Computed values

Compound & System & Theory & Remark & Result \\
\hline
clean β-Si₃N₄(0001) surface & C atom (in C2H3O; bonded to O and C, and to N of the surface) of reacted acetic acid (split into C2H3O (on N and Si) and OH (on Si)), at a coverage of 0.67/nm² & r2SCAN on r2SCAN+rVV10 geometries & the surface is metastable, as it has a lower form; other products may be lower; less sure, as electrons probably drifted into a level that the hole pulls down & net Bader charge of the core-ionized carbon atom, core-hole charge included 0.12 e; ΔN_Bader of the adsorbate (core-hole state minus ground state, overestimates charge transfer) 1.32 \\
dried amorphous SiO₂ surface with strained, exposed Si and a free OH density of 1.4 nm⁻² & C atom (in C3H8N; bonded to 3 H and C) of reacted Zr(NEtMe)4 (split into C9H24N3Zr (on O and Si) and C3H8N (on Si)), at a coverage of 0.69/nm² & r2SCAN on r2SCAN+rVV10 geometries & one small patch, and a learned potential made the glass; the surface is metastable, as it has a lower form; other products may be lower & net Bader charge of the carbon atom in the ground state 0.04 e; net Bader charge of the core-ionized carbon atom, core-hole charge included -1.12 e; ΔN_Bader of the adsorbate (core-hole state minus ground state, overestimates charge transfer) 0.08 \\
bare Ru(0001) & C atom (bonded to H, 2 C and Mo; one of 5 alike) of intact adsorbed Mo(C6H6)2, coverage 0.99 per nm² & r2SCAN on r2SCAN+rVV10 geometries & partly dissociated, with a bond stretched by over 18%; at best metastable, as a reacted form is lower & net Bader charge of the carbon atom in the ground state -0.11 e; net Bader charge of the core-ionized carbon atom, core-hole charge included -1.30 e; ΔN_Bader of the adsorbate (core-hole state minus ground state, overestimates charge transfer) 0.94; difference between the highest and lowest initial-state C 1s shifts of like atoms 0.17 eV \\
bare C54-TiSi2(001) & C atom (bonded to 3 H and C; 2.7 Å above the adsorbate-free surface's top heavy atom) of intact adsorbed AlEt3, coverage 0.64 per nm² & r2SCAN on r2SCAN+rVV10 geometries & the thin slab distorts; the surface is metastable, as it has a lower form & net Bader charge of the carbon atom in the ground state -0.05 e; net Bader charge of the core-ionized carbon atom, core-hole charge included -1.10 e; ΔN_Bader of the adsorbate (core-hole state minus ground state, overestimates charge transfer) 0.38 \\
clean (110) surface of molybdenum & C atom (in CH3N; bonded to 3 H and N) of the adsorbed product of the step NMe2* → NMe* + CH3* (earlier: NMe2 is adsorbed alone), at a coverage of 0.89/nm² & r2SCAN on r2SCAN+rVV10 geometries & the product may have lower forms & net Bader charge of the carbon atom in the ground state 0.36 e; net Bader charge of the core-ionized carbon atom, core-hole charge included -0.77 e; ΔN_Bader of the adsorbate (core-hole state minus ground state, overestimates charge transfer) 0.54 \\
gaseous hexafluoroacetylacetone (enol) (Hhfac) & C atom (bonded to 3 F and C; C-F 1.34 Å, C-C 1.52 Å), free molecule & r2SCAN on r2SCAN+rVV10 geometries & - & net Bader charge of the carbon atom in the ground state 1.90 e; net Bader charge of the core-ionized carbon atom, core-hole charge included 0.87 e \\
amorphous Al2O3 with 7.2 OH per nm² & C atom (bonded to 3 H and C) of intact adsorbed EtSH, coverage 0.90 per nm² & r2SCAN on r2SCAN+rVV10 geometries & one small patch, and a learned potential made the glass; the surface is metastable, as it has a lower form & net Bader charge of the carbon atom in the ground state 0.07 e; net Bader charge of the core-ionized carbon atom, core-hole charge included -1.10 e; ΔN_Bader of the adsorbate (core-hole state minus ground state, overestimates charge transfer) 0.08 \\
4H-silicon carbide & S_Si, 4H polytype, charge 0, on the Si site with 4 C at 1.88 to 1.89 Å, atom: C with 3 Si at 1.77 to 1.78 Å, 2.5 Å from the defect & DFT (r2SCAN) & - & net Bader charge on C in the ground state -2.58 e; shift in the QTAIM atomic charge of C from its value in the defect-free crystal 0.15 e \\
NiAl(110) (clean surface) & C atom (bonded to 2 H, C and S) of intact adsorbed BuSH, at a coverage of 1.08/nm² & r2SCAN on r2SCAN+rVV10 geometries & - & net Bader charge of the carbon atom in the ground state -0.13 e; net Bader charge of the core-ionized carbon atom, core-hole charge included -1.07 e; ΔN_Bader of the adsorbate (core-hole state minus ground state, overestimates charge transfer) 0.60 \\
clean (110) surface of tungsten & C atom (bonded to H and 2 C, and to W of the surface; C-C 1.43 to 1.46 Å, C-surface W 2.52 Å; one of 3 alike) of intact adsorbed benzene, at a coverage of 0.88/nm² & r2SCAN on r2SCAN+rVV10 geometries & - & net Bader charge of the carbon atom in the ground state -0.26 e; net Bader charge of the core-ionized carbon atom, core-hole charge included -1.24 e; ΔN_Bader of the adsorbate (core-hole state minus ground state, overestimates charge transfer) 0.81; difference between the highest and lowest initial-state C 1s shifts of like atoms 0.08 eV \\
clean (111) surface of iridium & C atom (bonded to 3 H and Si; one of 2 alike) of intact adsorbed SiMe2(NMe2)2, at a coverage of 0.98/nm² & r2SCAN on r2SCAN+rVV10 geometries & the hole is probably overscreened in this small cell & net Bader charge of the core-ionized carbon atom, core-hole charge included -1.45 e; ΔN_Bader of the adsorbate (core-hole state minus ground state, overestimates charge transfer) 0.43 \\
hydroxylated monoclinic HfO₂ (-111) facet with 2.3 terminal OH and 2.3 μ-OH groups per nm² & C atom (bonded to H and 2 C; one of 2 alike) of intact adsorbed pyrrole, at a coverage of 0.76/nm² & r2SCAN on r2SCAN+rVV10 geometries & - & net Bader charge of the carbon atom in the ground state 0.11 e; net Bader charge of the core-ionized carbon atom, core-hole charge included -1.21 e; ΔN_Bader of the adsorbate (core-hole state minus ground state, overestimates charge transfer) 0.13; difference between the highest and lowest initial-state C 1s shifts of like atoms 0.17 eV \\
TiN(100) (clean surface) & C atom (in C2H6N; bonded to 3 H and N; one of 2 alike) of the adsorbed product of the step SiMe2(NMe2)2 → SiMe2(NMe2)* + NMe2*, at a coverage of 0.86/nm² & r2SCAN on r2SCAN+rVV10 geometries & the product may have lower forms & net Bader charge of the carbon atom in the ground state 0.41 e \\
bare RuAl(110) & C atom (bonded to 3 C, and to Ru of the surface) of intact adsorbed Pt(MeCp)Me3, coverage 1.00 per nm² & r2SCAN on r2SCAN+rVV10 geometries & partly dissociated, with a bond stretched by over 18%; at best metastable, as a reacted form is lower & net Bader charge of the carbon atom in the ground state -0.07 e; net Bader charge of the core-ionized carbon atom, core-hole charge included -1.15 e; ΔN_Bader of the adsorbate (core-hole state minus ground state, overestimates charge transfer) 0.84 \\
clean (111) surface of aluminum & C atom (in C6H18HfN3; bonded to 3 H and N; one of 6 alike) of the adsorbed product of the step Hf(NMe2)4 → Hf(NMe2)3* + NMe2*, at a coverage of 0.91/nm² & r2SCAN on r2SCAN+rVV10 geometries & the product may have lower forms & net Bader charge of the carbon atom in the ground state 0.37 e; difference between the highest and lowest initial-state C 1s shifts of like atoms 0.53 eV \\
clean (111) surface of rhodium & C atom (bonded to 3 H and N; one of 2 alike) of intact adsorbed HNMe2, at a coverage of 1.01/nm² & r2SCAN on r2SCAN+rVV10 geometries & - & net Bader charge of the carbon atom in the ground state 0.31 e; net Bader charge of the core-ionized carbon atom, core-hole charge included -0.80 e; ΔN_Bader of the adsorbate (core-hole state minus ground state, overestimates charge transfer) 0.40 \\
Si-terminated bare CoSi₂(111) surface (outermost trilayer Si-Co-Si) & C atom (bonded to O and 2 C, and to Co of the surface) of intact adsorbed acetylacetone (enol), at a coverage of 0.91/nm² & r2SCAN on r2SCAN+rVV10 geometries & - & net Bader charge of the carbon atom in the ground state 0.26 e; net Bader charge of the core-ionized carbon atom, core-hole charge included -0.58 e; ΔN_Bader of the adsorbate (core-hole state minus ground state, overestimates charge transfer) 0.74 \\
(2×1)-reconstructed Si(100) surface with each dimer atom capped by one H & C atom (in C6H10; bonded to 2 C, and to Si of the surface; one of 2 alike) of reacted 3-hexyne (inserted into a surface Si-Si bond), at a coverage of 0.85/nm² & r2SCAN on r2SCAN+rVV10 geometries & other products may be lower & net Bader charge of the carbon atom in the ground state -0.61 e; net Bader charge of the core-ionized carbon atom, core-hole charge included -1.45 e; ΔN_Bader of the adsorbate (core-hole state minus ground state, overestimates charge transfer) 0.44 \\
single C atom inserted into amorphous W₂N & in one cell, at the highest saddle of the easiest endless path, with nearby atoms W 1.97, W 2.05, W 2.13, W 2.13, W 2.13 Å away & DFT (r2SCAN) & a learned potential made the glass & net Bader charge of the carbon atom -1.43 e; C partial volume (approx.) 8.1 Å³; maximum host-atom displacement d_max (found for tungsten) 0.43 Å \\